DFT results

When the carbon-hafnium pair (C_Si–Hf_Si) in beta-silicon nitride (net spin 1 μB at charge -1 and 0 μB at charge -2) is calculated with HSE (remark: it has rearranged away from the named sites; one vibration describes it poorly; such values missed their lab check), the Huang–Rhys S of the final charge state -1 after a vertical transition at the geometry of charge state -2 is 40, the effective mode energy in charge state -1, one-dimensional -1/-2 configuration coordinate is 74 meV, the Huang–Rhys S of the final charge state -2 after a vertical transition at the geometry of charge state -1 is 29 and the effective mode energy in charge state -2, one-dimensional -1/-2 configuration coordinate is 54 meV.
When an ordered monolayer of the alcohol C12H26O (R-OH → RO* + H*, R = dodecyl, H* on a surface anion) on adsorbate-free MgO(100) is calculated with BEEF-vdW on rev-vdW-DF2 geometries (remark: not checked against measurements; a small difference, which magnifies errors; at one density or more, protons moved, so the layer isn't quite the equation's product), the reaction energy ΔE_r per molecule inserted into the monolayer (from 3.25 to 3.79 molecules/nm², negative if downhill) is -1.3 eV and the reaction energy ΔE_r per molecule inserted into the monolayer (from 3.79 to 4.55 molecules/nm², negative if downhill) is -1.6 eV.
When the reaction Rh(acac)(cod)(g) + 22 HCOOH(g) → Rh(s) + 35 CO(g) + 41/2 H2(g) + 11 H2O(g) (acac: acetylacetonate, cod: 1,5-cyclooctadiene) is calculated with RPBE//rev-vdW-DF2 (remark: this method missed its lab check, putting depositions too far uphill), the electronic contribution to the reaction energy is 32.49 eV, the free energy of reaction, ΔG_r, at 200 °C and a partial pressure of 1 bar for each gas is -3.36 eV, the free energy of reaction, ΔG_r, at 300 °C and a partial pressure of 1 bar for each gas is -9.54 eV and the free energy of reaction, ΔG_r, at 400 °C and a partial pressure of 1 bar for each gas is -15.73 eV.
We ran r2SCAN+rVV10 on the reaction PH3(g) + Cl* → PH2* + HCl(g) (exchange with a surface group; the molecule's H atom bonds to the surface group's Cl atom, and the rest of the molecule stays on the surface) at a surface In atom on otherwise unpassivated InSb(110) surface (a neighbouring Sb bears H, 1.80 nm² cell) (remark: not checked against measurements) and found that its pre-reaction adsorption energy, negative when bound is -0.84 eV, its energy change on going from the separated reactants to the separated products is 0.99 eV, its reaction energy from separated reactants to separated products, best site found is 0.77 eV, its reaction energy from separated reactants to adsorbed products, before desorption is 0.42 eV and its energy needed to release the adsorbed product into the gas phase is 0.58 eV.
We ran ωB97X-V on a ligand-exchange intermediate for WO(CH₃)₃F(g) + Al(CH₃)₃(g) → WO(CH₃)₄(g) + Al(CH₃)₂F(g) (singlet, with both the old and the new bonds) and found that its r_Al–F (bond formed during the reaction) is 1.79 Å and its Mayer bond order for the aluminum–fluorine bond established in the course of the reaction is 0.62.
When an O atom (neighbours Ga at 1.84 Å (which has 4 O), In at 2.06 Å (5 O), In at 2.10 Å (6 O)) in amorphous InGaO_x (In/Ga = 2/1) (defect-free, quenched sample 8, rearranged to a lower form, 1 eV broadening, energy scale calibrated to ZnO's measured peak) is calculated with r2SCAN with half a core hole (remark: such values missed their lab check; a learned potential made the glass), the O K-edge absorption onset at a cross section of 0.25 Mb is 531.75 eV, the E_centroid (O K-edge XAS, 528–548 eV) is 538.98 eV, the O K-edge XAS peak position (1st of 2 peaks) is 534.0 eV and the position of the 2nd of 2 oxygen K-edge absorption peaks is 538.0 eV.
We ran r2SCAN+rVV10 on wurtzite Al0.75Sc0.25N with Si on 6.25% of the cation sites and compensating vacancies on 2.08% of the cation sites ((0001) film at +3% biaxial strain, one quasi-random Al32Sc12Si3N48 cell, lowest unconstrained path found for polarization reversal in 48 formula units) and found that its volume per cation at the transition state is 22.65 Å3, its c/a (TS) is 1.444 and its calculated energy gap (at the transition state) is 3.0 eV.
We ran DD-PBE0 on Cl on O's site in amorphous In2O3 (mean over sites) (remark: a learned potential made the glass; not checked against measurements; a lower hop is often missed; one hop doesn't show how mobile it is) and found that its minimum single-hop activation energy for Cl migration, q = +1 is 1.11 eV.
We ran r²SCAN on substitutional zinc on the vanadium site in hexagonal vanadium aluminum carbide (P6₃/mmc, no. 194) and found that its magnetic moment on the Zn atom is 0 μB, its relaxation volume is 2.7 Å3, its shortest zinc-carbon distance is 2.17 Å and its shortest zinc-aluminum distance is 2.64 Å.
When substitutional nickel on the titanium site in rutile titanium dioxide (net spin 1 μB at charge -1 and 2 μB at charge -2) is calculated with r²SCAN (remark: depends on the cell's size; such values missed their lab check), the E(q = -1, R_eq of q = -2) − E(q = -1, R_eq of q = -1) is 0.84 eV, the Huang–Rhys S of the final charge state -1 after a vertical transition at the geometry of charge state -2 is 16, the effective mode energy in charge state -1, one-dimensional -1/-2 configuration coordinate is 43 meV, the E(q = -2, R_eq of q = -1) − E(q = -2, R_eq of q = -2) is 0.95 eV, the Huang–Rhys S of the final charge state -2 after a vertical transition at the geometry of charge state -1 is 18 and the effective mode energy in charge state -2, one-dimensional -1/-2 configuration coordinate is 44 meV.
When a recoiling Sb atom in AlSb (F-43m) (bonded to 4 Al, 144-atom cell at 0 K, kicked along [1 0.08 0.09], 55° from pointing at a bonded neighbour, on a line that passes 1.6 Å from the Al atom 4.9 Å ahead, one trajectory after a recoil of 14.3 eV) is calculated with r2SCAN molecular dynamics, the recoil atom displacement after 79.24 fs is 2.91 Å, the recoil atom displacement after 116.91 fs is 3.67 Å, the recoil atom displacement after 170.47 fs is 4.07 Å, the recoil atom displacement after 258.13 fs is 4.33 Å, the recoil atom displacement after 384.74 fs is 4.81 Å and the recoil atom displacement after 574.66 fs is 5.35 Å.
We ran HSE on a regular Si-Si bond with added H and OH near the interface of SiO2 on Si(001) (model 3) (1.6 Å into the Si from interface 1) (remark: one site in one model; a lower structure may be missing; its depth differs with its charge; not checked against measurements) and found that its binding energy (positive if bound) relative to a free H atom and a free OH radical (charge +2 before and after) is 6.49 eV, its binding energy (positive if bound) relative to a free H atom and a free OH radical (charge 0 before and after) is 5.32 eV, its binding energy (positive if bound) relative to a free H atom and a free OH radical (Fermi level at the VBM of Si) is 5.38 eV, its binding energy (positive if bound) relative to a free H atom and a free OH radical (Fermi level at mid-gap of Si) is 5.32 eV and its binding energy (positive if bound) relative to a free H atom and a free OH radical (Fermi level at the CBM of Si) is 5.32 eV.